Computed values

1. Fe1 Pd3 [R-3m]: r2SCAN meta-GGA shear modulus 61 GPa, Young's modulus 164 GPa
2. O2 V1 [I4/m]: r²SCAN+U shear modulus 61 GPa, Young's modulus 162 GPa
3. Co2 Si2 Y1 [I4/mmm]: r2SCAN meta-GGA shear modulus 109 GPa
4. Ga2SnSe3 [R3m]: r²SCAN+rVV10 shear modulus 16 GPa, Young's modulus 39 GPa
5. Ga1 Ge2 Sb1 Te6 [P312]: r²SCAN+rVV10 shear modulus 14 GPa, Young's modulus 35 GPa
6. Be6GeO8 [I-42m]: r2SCAN meta-GGA shear modulus 126 GPa, Young's modulus 309 GPa
7. KCdCl3 [Pnma]: r²SCAN+rVV10 shear modulus 13 GPa, Young's modulus 34 GPa
8. Au2 Cs1 In3 [P-3m1]: r2SCAN meta-GGA shear modulus 12 GPa, Young's modulus 31 GPa
9. Cu3 In2 Lu1 O6 [C2/m]: r²SCAN+U shear modulus 37 GPa, Young's modulus 101 GPa
10. ordered Hf0.75Zr0.25O2 [Pnnn]: r2SCAN meta-GGA shear modulus 65 GPa, Young's modulus 175 GPa
11. CuScO2 [Pna21]: r2SCAN meta-GGA shear modulus 25 GPa, Young's modulus 68 GPa
12. Ag1 K3 [C2/m]: r2SCAN meta-GGA shear modulus 2 GPa, Young's modulus 6 GPa
13. Be1 Se3 Zn2 [Cmc2_1]: r²SCAN+rVV10 shear modulus 36 GPa, Young's modulus 93 GPa
14. Ga3 Ir1 Li3 Nb1 Pt2 Zr2 [Imm2]: r2SCAN meta-GGA shear modulus 75 GPa, Young's modulus 194 GPa
15. BaNi2Ge2 [I4/mmm]: r2SCAN meta-GGA shear modulus 18 GPa, Young's modulus 49 GPa
16. Ge4 Mn1 Te2 [P-3m1]: r²SCAN+rVV10 shear modulus 27 GPa, Young's modulus 69 GPa
17. Ti3Co2Cd [Fd-3m]: r2SCAN meta-GGA shear modulus 53 GPa, Young's modulus 140 GPa
18. Ba1 Ca2 O3 [P-3m1]: r2SCAN meta-GGA shear modulus 58 GPa, Young's modulus 146 GPa
19. ordered LiIn1.75Al0.25GeSb [P2]: r²SCAN+rVV10 shear modulus 31 GPa, Young's modulus 77 GPa
20. As1 Ge1 Li1 Mg1 Mn2 [P4mm]: r2SCAN meta-GGA shear modulus 38 GPa, Young's modulus 93 GPa
21. Co1 Cu11 In4 S16 [P-4]: r²SCAN+rVV10 shear modulus 23 GPa, Young's modulus 63 GPa
22. YRe2Si2 [I4/mmm]: r2SCAN meta-GGA shear modulus 47 GPa, Young's modulus 129 GPa
23. B2 IrAl [Pm-3m]: r2SCAN meta-GGA shear modulus 131 GPa, Young's modulus 335 GPa
24. In2VTe4 [P-3m1]: r²SCAN+rVV10 shear modulus 15 GPa, Young's modulus 39 GPa